DFT results

ordered Hf0.5Zr0.5TiPd (P4mm)
functional: GGA-PBEsol
average DOS within approximately ±0.4 eV of the Fermi level: 0.765 states/eV per atom
total energy minus that of the I4/mmm configuration in which 100% of pairs are unlike: -2.922 meV atom⁻¹

HfZr3STe7 (P3m1), +1.6% biaxial strain in the (0001) plane, other dimensions held
functional: MVS
average DOS within approximately ±0.4 eV of the Fermi level: 0.146 states/eV per atom

Ni6FeIr (P-3m1)
functional: r²SCAN
average DOS within approximately ±0.4 eV of the Fermi level: 0.937 states/eV per atom
spin polarisation near the Fermi level: -61.01 %
largest atomic spin magnetic moment: 3.223 μB

SnPbSi4CGe5 (R3), (0001) in-plane biaxial strain of +1.6%
functional: r²SCAN
average DOS within approximately ±0.4 eV of the Fermi level: 0.122 states/eV per atom
ΔE vs. the undeformed cell: 5.305 meV atom⁻¹
average in-plane normal stress (+ tensile, − compressive): 2.584 GPa